When an atomically thin sheet of Si5GeAs3P3 is calculated with PBE, the mixing energy relative to isostructural Ge2AsP and Si2AsP sheets is 4.195 meV per atom.